Calculated properties

aqueous [Pt(C3H2O4)(H2O)2], square planar, singlet, ligand bound by 2 carboxyl O; ligand, in any protonation state: malonate
functional: ωB97M-V/SMD//B3LYP-D4 with no outer waters
remark: a structure keeps a stray imaginary mode
intrinsic atomic orbital charge on Pt: 0.91 e
intrinsic atomic orbital charge on the malonate ligand: -1.34 e
mean intrinsic atomic orbital charge per water ligand: 0.21 e
intrinsic atomic orbital charge on the most positive H: 0.452 e

TiBr adsorbed on Si-terminated TiSi(210) (axes b < c < a)
functional: rev-vdW-DF2
remark: this method missed its lab check
formation energy (against Ti(s), HBr(g) and H2(g)): -1.47 eV

clean TiN(100) surface, Mo(C6H6)2 adsorbed on a full inhibitor layer of acetic acid (bound by AcOH → C2H3O2* + ½ H2; 5.6 per nm²), less one molecule per cell,, at a gas pressure of 10 Pa, in a 1.78 nm² simulation cell
functional: transition-state theory on r2SCAN+rVV10
remark: not checked against measurements; a structure isn't fully relaxed; with estimated vibrations
log10 of the equilibrium fractional coverage by the intact molecule, ignoring reactions (250 °C): -3.0

surface reaction CH$_3$CO_ads → CH$_3$C_ads + O_ads on RhAl(110), Al/Rh termination
functional: rev-vdW-DF2
C-O distance in the transition state (breaking bond): 1.81 Å
magnitude of the transition state's imaginary frequency (rigid slab): 445 cm-1
net Bader charge on the adsorbate in the transition state: -1.30 e
zero-point correction to the forward barrier: -0.07 eV